Computed values

Sr3CdO (space group P4/mmm) by r2SCAN → largest atom-resolved magnetic moment 0.19 Bohr magnetons, μ_0M_s 0.00 T, absolute spin polarisation at the Fermi level 0.00 %, energy advantage of parallel spin alignment over the best alternative arrangement -18 meV per magnetic atom
Ti3NbC (space group C2/m), Al(i) by r2SCAN (remark: with one Nb atom pushed out of its site) → insertion voltage V_ins (one Al atom added) -0.33 V, effective volume of one added aluminum atom 19.3 Å^3
Ni4AuAl3(1 1 2) slab (space group P4/mmm) by RPBE (remark: on (112), nearest to Ni) → DFT-RPBE H2 dissociation barrier starting from the gas-phase molecule 0.218 eV
MgHfBr6 (space group R-3) by r2SCAN+rVV10 → E_form -1.57 eV/atom
Rh36IrSn23 (space group R3) by r2SCAN (remark: the magnetic order is undecided) → net spin moment 0.03 μ_B/atom
Ti3VMo (space group C2/m), (21-1) surface by r2SCAN → γ_surf 2.17 J/m2
Zr4CuAl(3 1 0) slab (space group I422) by r2SCAN → workfunction 3.85 eV
Ag2SnSe2S (space group Cmc21) by the study of doping limits (r2SCAN, against HSE06's band edges) → p-type Fermi-level pinning energy above the valence-band maximum -0.08 eV
layered hexagonal MgMoN2, vacancy: N by r2SCAN, with the LDA for the positron, unrelaxed → V_N positron lifetime 122 ps
LiMgAs (space group F-43m) by r2SCAN → average volume per atom 19.5 Å^3/atom
HfTi3N(4 0 1) slab (space group C2/m) by r2SCAN → workfunction 3.96 eV
BiSc7Al24N32 (space group Cm), spin-paired calculation by r2SCANh → E_form -1.47 eV/atom
Ca4Ir3O10 (space group P21/c) by r2SCAN (remark: the magnetic order is undecided) → net spin moment 0.06 μ_B/atom
Mn2CoB2(1 1 1) slab (space group Cmmm) by RPBE → RPBE-calculated hydrogen adsorption energy ΔE_H* -0.645 eV, ΔE_CO* (RPBE) -1.47 eV, E_ads(H) − E_ads(CO) (RPBE) 0.83 eV
Gd3Mg3In2Pb(11-21) slab (space group P-62m) by r2SCAN (remark: on the MgPb side of (11−21), with the saddle 0.58 eV below the gas) → activation barrier E_a for dissociative adsorption of H2O(g) calculated with the r2SCAN functional 0.00 eV
LuYO3(01-11) slab (space group P3m1) by r2SCAN → γ_surf 1.10 J/m2